DFT results

compound	system	method	remark	result
gallium(III) nitride (GaN)	As incorporated on the Ga sublattice (As_Ga), charge +1, spin 1/2, about C3v symmetry, nucleus: Ga with 4 N at 1.93 to 2.01 Å, 3.86 Å from the atom with the most spin, mean of 6 alike	DFT-HSE06	this charge is never the stable one; the isotropic part lacks core polarization	principal ⁶⁹Ga hyperfine value (smallest in size) -10.3 MHz; principal ⁶⁹Ga hyperfine value (middle in size) -11.3 MHz; principal ⁶⁹Ga hyperfine value (largest in size) -11.7 MHz
gaseous ZrF2(NH2)	name: amidodifluorozirconium	binary-encounter-Bethe (BEB) theory on Hartree-Fock orbitals with an ωB97M-V threshold	not checked against measurements; Hartree-Fock's electronic state may differ from DFT's	electron-impact ionization rate coefficient (Maxwellian electrons, kT = 2 eV) 4.7e-16 m³/s; electron-impact ionization rate coefficient (Maxwellian electrons, kT = 3 eV) 2.4e-15 m³/s; electron-impact ionization rate coefficient (Maxwellian electrons, kT = 5 eV) 1.2e-14 m³/s; electron-impact ionization rate coefficient (Maxwellian electrons, kT = 10 eV) 5.4e-14 m³/s